Calculated properties

1. Al3NiRu (space group #107), +2% equibiaxial strain in (110): PBE theoretical E_g 0.00 eV
2. In2PAs (space group #160): HSEsol theoretical direct gap E_g,dir 0.666 eV
3. NbSiC2 (space group #186): PW91 (remark: doubtful: it includes the strain energy of another functional's geometry) E_form 0.08 eV per atom
4. FeSn2 (space group I4/mcm), spins alternating (100) planes: PBEsol density of electronic states g(E) within roughly 0.4 eV on either side of the Fermi level 0.495 states/eV per atom, largest local magnetic moment (spin contribution) 1.728 μ_B, relative energy vs. the run started from ferromagnetic order -35.50 meV per Fe atom; vs experimental value: FeSn2 (tetragonal, I4/mcm): ordered moment 1.6 μB (for Fe, neutron diffraction)
5. Re2S3Se (space group #156): LDA (VWN) theoretical E_g 0.00 eV
6. TiTa2HfO8 (space group #6), under 8 GPa: r2SCAN volume per atom 11.4 Å³/atom
7. CdPt6Li (space group #123): PET-OMAD-S (machine-learned potential) G_H 73.15 GPa, Hill-averaged Young's modulus 195.8 GPa, stiffness matrix element C11 265.5 GPa, stiffness matrix element C12 174.6 GPa, stiffness matrix element C13 168.5 GPa, stiffness matrix element C33 260.1 GPa
8. α-Si3N4 (space group P31c), +1.5% biaxial strain in the (0001) plane, other dimensions held: GFN1-xTB (tight binding) m_e* 0.87 m_0; vs experimental value: Si3N4 (amorphous): electron mass 0.5 m_e (film, approximate value)
9. ZnInGaTe4 (space group C2), +3% biaxial strain in the (001) plane: WC theoretical E_g 0.67 eV
10. YScInN3 (space group Imm2): MS2 (remark: doubtful: it includes the strain energy of another functional's geometry) E_form -1.18 eV per atom
11. SnCdO2 (space group #74): MACE-MPA-0+D3(BJ) (machine-learned potential) E_form -1.20 eV per atom
12. Mg4S2SeTe (space group #156): PET-OMat-S (machine-learned potential) E_form -1.21 eV per atom